{"formula": "orthorhombic IrSi", "sg": "Pnma", "case": "iridium vacancy", "xc": "DFT (r2SCAN)", "remark": "this method missed its lab check on diffusion in compounds; the perfect crystal would probably distort at 0 K; a lower path may exist; the crystal distorts easily, so it may depend on the cell; may not be converged with the cell's size", "activation energy for diffusion along a (formation + migration), stoichiometric crystal at 300 °C [eV]": 4.81, "activation energy for diffusion along b (formation + migration), stoichiometric crystal at 300 °C [eV]": 4.72, "Q∥c (formation plus migration), stoichiometric crystal at 300 °C [eV]": 4.89}
{"formula": "RhSi", "sg": "Pnma", "case": "Rh-Si divacancy", "xc": "DFT (PBEsol)", "remark": "the same calculation in r2SCAN missed its lab check on diffusion in compounds; a lower path may exist", "Q∥c (formation plus migration), stoichiometric crystal at 300 °C [eV]": 5.66}
{"formula": "Si vacancy on Ni/Si-terminated fluorite NiSi2(331)", "case": "ideal cut, lowest-energy termination", "xc": "DFT (r2SCAN)", "remark": "this method missed its lab check on pure metals' adatoms; which defect holds an off-stoichiometry is unsure; this ideal face wouldn't be stable in equilibrium", "activation energy for diffusion along [-110] (formation + migration), stoichiometric crystal at 300 °C [eV]": 2.25, "sum of formation and migration energies for diffusion across [-110], stoichiometric composition at 300 °C [eV]": 2.99}
{"formula": "Cu3Al", "sg": "Pmmn", "case": "Cu vacancy, with the a axis shorter than b", "xc": "RPBE", "remark": "the same calculation in r2SCAN missed its lab check on diffusion in compounds", "Q∥c (formation plus migration), stoichiometric crystal at 300 °C [eV]": 1.62}